DFT results

N12 run on Pt6Y2P(10-11) surface in R-3m, rhombohedral, 14.0 Å slab (remark: doubtful: it includes the strain energy of another functional's geometry) finished: surface energy = 1.41 J/m2
hybrid DFT (HSE06) run on SrLa4Se5 in I4/mmm, (110) surface, 12.1 Å film (remark: doubtful: it includes the strain energy of another functional's geometry) finished: surface energy = 0.50 J/m2
DFT (r2SCAN) run on Cd5S3SeTe in Imm2, (010) surface, 6.4 Å film finished: surface energy = 0.41 J/m2
HISS run on Nb2Ta2CN(11-20) surface in P3m1, trigonal, 4.7 Å slab (remark: doubtful: it includes the strain energy of another functional's geometry) finished: surface energy = 3.36 J/m2
DFT (r2SCAN) run on InCuPdHf(110) surface in F-43m, cubic, 9.1 Å slab finished: surface energy = 1.61 J/m2
HISS run on Ni3GeSe4(100) surface in I-42m, tetragonal, 8.1 Å slab (remark: doubtful: it includes the strain energy of another functional's geometry) finished: surface energy = 0.54 J/m2
DFT (r2SCAN) run on InAu6Sc2(010) surface in C2/m, monoclinic, 15.0 Å slab finished: surface energy = 1.07 J/m2
hybrid DFT (HSE06) run on CuPdSr3(100) surface in P21/m, monoclinic, 14.1 Å slab (remark: doubtful: it includes the strain energy of another functional's geometry) finished: surface energy = 0.47 J/m2
hybrid DFT (HSE06) run on Nb2HfSi2(100) surface in P4/mbm, tetragonal, 13.6 Å slab (remark: doubtful: it includes the strain energy of another functional's geometry) finished: surface energy = 2.89 J/m2
r²SCAN+D4 run on LiHTe(110) surface in Pmc21, orthorhombic, 7.4 Å slab (remark: doubtful: it includes the strain energy of another functional's geometry) finished: surface energy = 0.20 J/m2
MACE-MPA-0 (machine-learned potential) run on TiCrAlC in P-6m2, (11-20) surface, 4.4 Å film finished: surface energy = 2.34 J/m2
PBEsol+SOC run on CeTiGe in P4/nmm, (100) surface, 8.0 Å film finished: surface energy = 1.52 J/m2
hybrid DFT (HSE06) run on Nowotny–Juza lithium zinc arsenide(110) surface, 4.2 Å slab finished: surface energy = 0.48 J/m2
r²SCAN+SOC run on TaMg2N3(110) surface in C2/c, monoclinic, 9.9 Å slab (remark: doubtful: it includes the strain energy of another functional's geometry) finished: surface energy = 1.61 J/m2
hybrid DFT (HSE06) run on AlCuNiIr(110) surface in F-43m, cubic, 4.1 Å slab (remark: doubtful: it includes the strain energy of another functional's geometry) finished: surface energy = 2.08 J/m2
DFT (r2SCAN) run on Fr2NbSeBr5 in I4mm, (100) surface, 11.3 Å film finished: surface energy = 0.11 J/m2
DFT (LDA) run on Zn3SSe2(010) surface in Cc, monoclinic, 5.9 Å slab (remark: doubtful: it includes the strain energy of another functional's geometry) finished: surface energy = 0.67 J/m2
PET-OMat-S (machine-learned potential) run on Ga2BP3 in Cm, (010) surface, 16.3 Å film finished: surface energy = 0.73 J/m2
hybrid DFT (HSE06) run on ordered FrBr0.8I0.2(100) surface in Immm, orthorhombic, 5.2 Å slab finished: surface energy = 0.13 J/m2
DFT (r2SCAN) run on WYN3(010) surface in C2/m, monoclinic, 3.6 Å slab finished: surface energy = 1.20 J/m2
HISS run on Ba3Zn4Ge2 in C2/m, (110) surface, 16.5 Å film (remark: doubtful: it includes the strain energy of another functional's geometry) finished: surface energy = 0.78 J/m2
hybrid DFT (HSE06) run on Ag2MgSiTe4(100) surface in I-42m, tetragonal, 9.4 Å slab (remark: doubtful: the cells may differ in a second way, such as a distortion that only some of them made, so their differences needn't come from the stated change) finished: surface energy = 0.55 J/m2
DFT (PBEsol) run on NiRu3Y4(100) surface in I4/mmm, tetragonal, 11.9 Å slab finished: surface energy = 1.62 J/m2
EAM (force field) run on TaPt3Ni in C2/c, (001) surface, 4.4 Å film finished: surface energy = 2.01 J/m2